Computed values

Calculations on orthorhombic InPd4Sb3 (space group Imm2) with hybrid DFT (HSE06) yield a ΔH_f of -0.62 eV per atom.
With DFT-PBEsol, we obtain for a tetragonal TiZn(101) slab (space group P4/mmm) (4.5 Å film) a γ_surf of 1.91 J/m².
Calculations on cubic CuLaRuY (space group F-43m) with r2SCAN+SOC (remark: doubtful: it includes the strain energy of another functional's geometry) yield a ΔH_f of -0.21 eV per atom.
Calculations on orthorhombic C6NbTa2Ti5 (space group Amm2) with PET-OMAD-S (machine-learned potential) yield a bulk modulus B_0 of 223 GPa.
With hybrid DFT (HSE06), we obtain for Zr-site Ti (8-fold site) in hexagonal MnSb3Zr5 (space group P6_3/mcm) (1 in 20) (remark: doubtful) a substitution energy of 0.52 eV.
Calculations on Pd-site Au in tetragonal NbPdRh2 (space group P4/mmm) (1 in 8) with revTPSS yield a density of states within about 0.4 eV of the Fermi energy of 0.628 states/eV per atom.
With DFT (LDA), we obtain for trigonal SeTaTe (space group P3m1) a calculated band gap of 0.00 eV.
With hybrid DFT (HSE06), we obtain for a hexagonal SiSn2Sr6(10-10) slab (space group P-62m) (7.5 Å film) a calculated band gap of 0.00 eV.
With optPBE-vdW, we obtain for As-site Bi (site 1 of 3) in orthorhombic As4Ca2MnNi3 (space group C222) (1 in 12) (remark: doubtful: it includes the strain energy of another functional's geometry) a substitution energy of 1.48 eV.
With r2SCAN+rVV10, we obtain for a hexagonal GePdTi(11-20) slab (space group P-6m2) (4.3 Å film) a density of states within about 0.2 eV of the Fermi energy of 0.938 states/eV per atom.
With DFT (LDA), we obtain for a monoclinic CoGa2Mg(010) slab (space group P2_1/c) (3.6 Å film) (remark: doubtful: the average over energy may be far from the value at the Fermi level itself, and can even change the other way) a density of states within about 0.2 eV of the Fermi energy of 0.538 states/eV per atom.
Calculations on a neutral vacancy on the Se sublattice in a sheet of Hf2Se6Ta (36-atom cell, from the pure elements) with DFT (r2SCAN) yield a defect formation enthalpy ΔH_f of 3.03 eV.